{"formula": "iridium silicide IrSi", "sg": "Pnma", "case": "point defect Iᵢ, other low-energy position, I in place of a host Si pushed off-site, I neighbors Ir ×6 and Si ×3, I offset 0.13 Å from the nearest regular Si lattice site", "xc": "r2SCAN", "QTAIM atomic charge q(I) [e]": 0.32, "I Bader volume [Å3]": 18.7}
{"formula": "a Ge dangling bond (backed by three Ge) near the interface of HfO2 on Ge(001)", "case": "0.7 Å into the Ge from interface 2, the lower (001) face of Ge against HfO2, total charge 0, reaction: Ge• + HCl → Ge-Cl + H", "xc": "HISS", "remark": "one path at one site in one model; an end point may not be fully relaxed; not checked against measurements", "ΔE_rxn (separated reactants → separated products) [eV]": 0.80}
{"formula": "the aqueous oxidation of the Si-Si bond of SiH(OH)-Si on an edge of a ten-atom cage cut from silicon and capped with H, as on a (100) face (a cluster model of silicon) by H2O2 with NH3", "case": "3 further explicit waters, etchant at 1 mol/L, its parts already together, multistep oxidation", "xc": "ωB97M-V/SMD//B3LYP-D4", "remark": "this method missed its lab check", "ΔG_RC relative to isolated reactants (T = 25 °C) [kJ/mol]": 15.9, "ΔG_TS1 relative to the sum of the isolated reactants (Si–O bond making, T = 25 °C) [kJ/mol]": 47.9, "Gibbs free energy change for forming the intermediate adduct from the separated reactants at 25 °C [kJ/mol]": 33.1, "ΔG(25 °C) for separated reactants → TS2 (Si–Si and O–O cleavage with Si–O formation and H transfer) [kJ/mol]": 40.1, "Gibbs free energy change from the separated reactants to the product complex at 25 °C [kJ/mol]": -482.6}
{"formula": "monoclinic HfO2", "sg": "P21/c", "case": "C on O's site next to Sn on Hf's site, on the O site with 4 Hf neighbours at a mean 2.20 Å, net spin 1 μB at charge -1 and 0 μB at charge -2", "xc": "DD-r2SCAN", "remark": "one charge is never the lowest (negative U)", "generalized coordinate change ΔQ, charge states -1/-2 [amu^½ Å]": 2.45, "largest atomic displacement between the -1 and -2 charge states [Å]": 0.10}
{"formula": "tantalum nitride Ta₄N₃", "sg": "I4/mmm", "case": "point defect Tiᵢ, ordered-vacancy NaCl-type structure", "xc": "PBEsol on r2SCAN geometries", "remark": "not checked against measurements", "heat of solution of Ti from bulk titanium [eV]": 6.62}
{"formula": "intermediate in the aqueous oxidation of the Si-Si bond of Si(OH)F-Si on an edge of a ten-atom cage cut from silicon and capped with H, as on a (100) face (a cluster model of silicon) by H2O2 with HF", "case": "3 further explicit waters, etchant at 1 mol/L, its parts already together, multistep oxidation; at this point: adduct", "xc": "B3LYP-D4/C-PCM", "d(Si–Si) for the bond to the leaving group [Å]": 2.352}
{"formula": "Ru-Al compound RuAl", "sg": "Pm3̄m", "case": "vacancies created by randomly removing Al atoms, 24% of Al sites or 11.8 defects per 100 total sites, initial magnetic moments parallel", "xc": "PBEsol", "remark": "relaxed without spin", "r.m.s. atomic displacement √⟨u²⟩ relative to the lattice sites [Å]": 0.27, "largest principal strain against the perfect crystal at equal volume, in any cell, uncertain by up to 2 points [%]": 0.8}
{"formula": "H/Ge(100)-(2×1) (1 ML, one H per dimer atom)", "case": "Ta atom (in C8H24N4Ta; bonded to 4 N, and to Ge of the surface) of the adsorbed product of the step Ge-H* + Ta(NMe2)5 → Ge-Ta(NMe2)4* + HNMe2, surface coverage 0.78 nm⁻²", "xc": "r2SCAN on r2SCAN+rVV10 geometries", "remark": "the product may have lower forms; less sure, as electrons probably drifted into a level that the hole pulls down", "atoms-in-molecules (AIM) charge on Ta with the core vacancy present and its charge counted [e]": 2.06, "Bader electrons gained by the adsorbate upon core-hole creation (overestimates the charge transfer)": 0.35}
{"formula": "hydroxylated α-Al₂O₃(0001) surface bearing 15.3 bridging OH per nm²", "case": "reaction O-H* + SiF4 → O-SiF3* + HF (first ligand exchange), 1.37 nm² supercell", "xc": "RPBE//r2SCAN+rVV10", "remark": "not checked against measurements", "reaction energy with reactants and products at infinite separation [eV]": 0.57, "net energy change from isolated reactants to isolated products at the most favorable site examined [eV]": 0.37, "net energy change for adsorption plus surface reaction, starting from separated reactants and excluding product desorption [eV]": 0.18, "desorption energy of the gaseous byproduct [eV]": 0.39}
{"formula": "magnesium oxide MgO", "case": "N_O–N_O center, charge -1, spin 1/2, about D2h symmetry, nucleus: O with 6 Mg at 2.07 to 2.11 Å, 3.02 Å from the atom with the most spin, mean of 4 alike", "xc": "r2SCAN on HSE06 geometries", "¹⁷O quadrupole coupling constant [MHz]": 0.43, "net unpaired spin inside the atomic Voronoi polyhedron [electrons]": -0.001}
{"formula": "Si-O bond breaking by F⁻(aq) in SiO₂ modeled as a Si(OH)₂F-OSiH₃ cluster", "case": "no additional explicit waters, 1 M etchant, associative pathway", "xc": "PBE0-D3(BJ)/SMD//B3LYP-D4", "remark": "this method missed its lab check; the change with temperature is unreliable; with so few waters the barrier may be far off", "log10(k_Eyring/s⁻¹) per bond at 80 °C with 1 mol/L etchant": 3.2}
{"formula": "isolated W(ads) on biaxially strained Au(111) (ε = −1.5%, compressive)", "xc": "r2SCAN+rVV10", "remark": "the adatom is metastable, as it's lower once it enters or rearranges the surface", "energy change when the adatom swaps with a surface atom [eV]": -2.411}
{"formula": "tantalum carbide TaC", "sg": "Fm3̄m", "case": "point defect Re_Ta", "xc": "PBEsol on r2SCAN geometries", "remark": "not checked against measurements", "dissolution energy of Re with elemental bulk Re and Ta as reference states [eV]": 2.87}
{"formula": "amorphous In-Ga-Zn oxide (In:Ga:Zn = 10:1:1)", "case": "O atom (bonded to 3 In and 1 Zn; 2.53 Å from the defect) at interstitial H (charge -1; as H on metal; nearest metals In at 1.9 Å, In at 2.0 Å, Zn at 2.5 Å, In at 3.0 Å and In at 3.6 Å)", "xc": "r2SCAN", "remark": "such values missed their lab check; a learned potential made the glass; usually not the lowest form at this charge; the sign means little, as η is near 1", "¹⁷O quadrupolar coupling constant C_Q [MHz]": 2.43, "quadrupolar asymmetry": 0.96}
{"formula": "ferroelectric o-phase (Pca21) Hf₀.₅Zr₀.₅O₂ (001) layer between two grounded N-terminated TiN (111) contacts", "case": "8 cation planes thick, ordered alloy, rock-salt TiN strained to fit the film, abrupt single-domain model, polarization counted from cubic fluorite, with 1/2 O removed for each outermost cation at its top interface", "xc": "TASK on r2SCAN+rVV10 geometries", "remark": "not checked against measurements; an electrode reconstructed; such voltages were far off in lab checks, mostly with the wrong sign", "built-in bias from the top-minus-bottom electron barrier difference at zero electric displacement [V]": -0.77}
{"formula": "N2 O1 Si2", "sg": "Cmc2₁", "case": "vanadium atom occupying a silicon lattice site, net spin moment: 1 μB for charge 0, 2 μB for charge -1", "xc": "HISS + one-dimensional multiphonon theory with HSE06 coupling", "remark": "other routes probably dominate; such values missed their lab check badly, and real capture can be far faster", "σ_p (direct multiphonon, 300 K, q = -1) [cm²]": 1.7e-22}
{"formula": "bixbyite In₂O₃", "case": "Mo_In–Ga_In center, charge +1, spin 1, on the In site with 6 O at a mean 2.18 Å and the In site with 6 O at a mean 2.19 Å, about C1 symmetry, nucleus: In with 6 O at 2.13 to 2.27 Å, 3.33 Å from the atom with the most spin", "xc": "PBEsol on HSE06 geometries", "remark": "not a gapped ground state in this method", "¹¹⁵In nuclear quadrupole coupling constant [MHz]": -112, "net unpaired spin inside the atomic Voronoi polyhedron [electrons]": 0.008}
{"formula": "Si–Si bond cleavage by aqueous NH₂O⁻ at the (100)-like SiF₂-Si edge site of the H-terminated Si10 cage cluster", "case": "plus 3 explicit H2O, etchant conc. 1 M, proceeding associatively", "xc": "B3LYP-D4/C-PCM", "remark": "this method missed its lab check", "free energy rise between the two structures that determine the ωB97M-V barrier (25 °C) [kJ/mol]": 42.0}
{"formula": "amorphous oxide of In and Zn in the atomic ratio 1:5", "case": "O atom (bonded to 2 In and 2 Zn; 2.97 Å from the defect) at an O vacancy holding two H (charge +2; as one H on metal and a hydroxyl; the missing O was bonded to 4 Zn; nearest metals Zn at 1.9 Å, Zn at 2.0 Å, Zn at 2.2 Å, Zn at 2.4 Å and Zn at 2.7 Å)", "xc": "r2SCAN", "remark": "not checked against measurements; a learned potential made the glass; without the cell's charged background, about 0.2 eV higher per unit of positive charge; with the core hole its sign may differ", "initial-state O 1s core-level binding energy shift relative to the O average in the defect-free film [eV]": 0.29, "initial-state O 1s core-level shift (CLS) from the same atom's binding energy in the pristine structure [eV]": 0.39}
{"formula": "vanadium silicide VSi₂", "sg": "P6₂22", "case": "B bound to the V vacancy, 4 Si and 3 V around the boron atom", "xc": "r2SCAN", "remark": "rough, from a coarse k-mesh", "relaxation volume [Å3]": 6.1}
{"formula": "Ru(0001)-p(2×2)-O (θ = 1/4, hcp sites)", "case": "Pt atom (bonded to 4 C, and to 3 Ru of the surface) of intact adsorbed Pt(MeCp)Me3, surface coverage 0.99 nm⁻²", "xc": "PBEsol ΔSCF on r2SCAN+rVV10 geometries", "remark": "its lab check passed, but had no case like this; partly dissociated, with a bond stretched by over 18%; its calibration, in a metal, may not carry over; less sure for a transition metal in a compound", "BE(Pt 4f7/2) relative to the Fermi edge with single-line experimental calibration [eV]": 72.08}
{"formula": "Cr atom inserted into amorphous Si₃N₄", "case": "q = +3, midgap Fermi level, mean over the most stable site in each supercell", "xc": "r2SCAN+rVV10 on r2SCAN geometries", "remark": "not checked against measurements; a learned potential made the glass; the guest binds to a flaw of the glass in some cells; the glass settled further in some cells", "insertion energy relative to bulk Cr [eV]": 2.25, "solution energy with a gas-phase Cr atom as reference [eV]": -1.50}
{"formula": "the fourth transition state in the aqueous cleavage of the Si-Si bond of Si(SiH3)F2-SiH3 (a cluster model of silicon) by F⁻", "case": "6 further explicit waters, etchant at 1 mol/L, associative path; at this point: 2 H transfers", "xc": "B3LYP-D4/C-PCM", "d(Si–Si) for the bond to the leaving group [Å]": 5.018, "magnitude of the imaginary wavenumber [cm^-1]": 1015}
{"formula": "tantalum silicide Ta₂Si", "sg": "I4/mcm", "case": "free-standing (101) nanofilm (thickness 0.39 nm), 6 atomic layers thick, Ta surface and Si subsurface layers on each side, 0.34 Å apart before relaxation", "xc": "PBEsol + non-self-consistent spin-orbit coupling on rescaled r2SCAN geometries", "N(E_F) [states/(eV atom)]": 0.893}